DFT results

[HSE (25% exact exchange, 33% in cubic BN) defect energies in mass action] B-doped diamond (C) with a dopant concentration of 10^20.05 cm⁻³, annealed at 600 °C after growth at 1700 °C and a hydrogen pressure of 10^−1 bar (remark: hydrogen from H2 or its compound with the anion, whichever gives it the lower chemical potential; an upper limit): log10 of the compensating charge per cm³ = 12
[VASP (PBEsol with hybrid band edges)] nitrogen-doped Cu2O with a dopant concentration of 10^16 cm⁻³, annealed at 600 °C after growth at 1000 °C, an anion share of 0.55 and a hydrogen partial pressure of 10^0 bar (remark: hydrogen from H2 or its compound with the anion, whichever gives it the lower chemical potential): log10 of the compensating charge per cm³ = 19.44, log10 of the solubility per cm³ = 15.39, supersaturation = 0.155 eV
[VASP (PBEsol)] Ge grown at 900 °C and doped with Ga to 10^19.7 cm⁻³ (remark: an upper limit): log10 of the compensating charge per cm³ = 12
[our DFT code (r2SCAN)] 1% CdTe-alloyed ZnTe:As (N_As = 10^17.4 cm⁻³, T_growth = 950 °C, anion share = 0.5) (remark: an upper limit): log10 of the compensating charge per cm³ = 12